Within rev-vdW-DF2, the cleavage of adsorbed SiHCl<sub>3</sub> to adsorbed SiHCl<sub>2</sub> plus adsorbed Cl on Ni-terminated δ-Ni<sub>2</sub>Si(100) (b < a < c) precovered to 22.9 Ni per nm² (1.05 nm² cell) (remark: the saddle is mainly another motion than the bond's breaking) is found to have a d<sub>TS</sub>(Si-Cl), breaking bond of 2.08 Å, a magnitude of the TS imaginary frequency with the slab atoms held fixed of 87 cm-1, a net Bader charge of the adsorbate at the transition state of -0.07 e and a zero-point energy correction to the forward activation energy of 0.00 eV.
the elementary step SiCl<sub>4</sub>* → SiCl<sub>3</sub>* + Cl* on the Si termination of Mo<sub>3</sub>Si(110) at 8.9 nm⁻² O precoverage (1.35 nm² cell) was studied in rev-vdW-DF2 (remark: the layer has a lower arrangement that the search missed; the layer rearranges into a higher form than its reference, and a lower one may exist), where its d<sub>TS</sub>(Si-Cl), breaking bond equals 2.29 Å, its magnitude of the TS imaginary frequency with the slab atoms held fixed equals 93 cm-1, its net Bader charge of the adsorbate at the transition state equals -0.24 e and its zero-point energy correction to the forward activation energy equals -0.03 eV.